First-principles data

- vacant O site near the boundary between non-crystalline SiO$_2$ and non-crystalline InGaZnO$_4$, depth in a-InGaZnO$_4$ = 1.3 Å, relative to interface 1: HISS (remark: one site in one model; shallow levels aren't counted; a lower structure may be missing) equilibrium charge state for E$_F$ = E$_{VBM}$ of a-InGaZnO$_4$ 2 e, equilibrium charge state at E$_F$ = E$_C$ in a-InGaZnO$_4$ 0.00 e